Simulation summary

Compound & Space group & Theory & Remark & Formation energy per atom [eV atom⁻¹] \\
\hline
WMoO4 & R3m & rVV10 & - & -2.01 \\
Al6TeSe5 & C2/m & AM05 & doubtful: it includes the strain energy of another functional's geometry & -0.34 \\